{"formula": "B₄CoFe₂Ni", "sg": "Pm, no. 6", "case": "1/1 superlattice", "xc": "DFT-PBE", "E_f [eV per atom]": -0.35}
{"formula": "HfS₈Ta₂Zr", "sg": "P2/m, no. 10", "xc": "PBE+D3(BJ)", "calculated bandgap energy [eV]": 0.00}
{"formula": "Ge₂SSe₂Sn₂Te", "sg": "Pm, no. 6", "case": "2/2 superlattice", "xc": "rev-vdW-DF2", "ρ_calc [g/cm3]": 5.508, "nearest-neighbor distance averaged over all atoms [Å]": 2.664, "cell parameter a [Å]": 4.645, "length of lattice vector b [Å]": 4.040, "cell parameter along the c axis [Å]": 11.25, "β (conventional cell) [deg]": 90.54}
{"formula": "MoS₂", "case": "sheet, 180°-twisted bilayer with S in the hollow position", "xc": "LDA+SOC", "calculated bandgap energy [eV]": 1.20}
{"formula": "Mg₂SSe₂TeZn₂", "sg": "P-42₁m, no. 113", "case": "2/2 superlattice", "xc": "MACE-MPA-0 (machine-learned potential)", "mean atomic volume [Å^3/atom]": 25.9}
{"formula": "cubic perovskite AgO₃Ta", "xc": "DFT-PBE", "calculated bandgap energy [eV]": 1.72}
{"formula": "Se₂Ti", "case": "sheet, parallel-stacked bilayer, Se on top of Se", "xc": "DFT-PBE", "conduction band minimum below the vacuum level [eV]": 5.65}
{"formula": "ferroelectric LiTaO3", "sg": "R3c", "xc": "DFT-PBE", "remark": "doubtful", "electron band mass [m₀]": 0.96}